Calculated properties

ordered Al₀.₅Ga₀.₅O (space group Imm2); RPA@r2SCAN (remark: doubtful: it includes the strain energy of another functional's geometry); GaO–AlO mixing energy (Immm endmembers as reference): -50.34 meV per atom